one K atom on a free-standing octahedral (1T) HfSe2 monolayer missing one Se atom from the upper face and a nearest Se atom from the lower face (adsorbed state, 46-atom supercell of the sheet) was studied in HSE06+rVV10 on r2SCAN+rVV10 geometries, where its highest filled level relative to the vacuum (on the atom's side) equals -4.14 eV and its lowest empty level relative to the vacuum (on the atom's side) equals -3.87 eV.